Simulation summary

Calculations on L12 InAg3 with PET-OMAD-S (machine-learned potential) (remark: without LO-TO splitting) yield an ω_max(Γ) of 157 1/cm.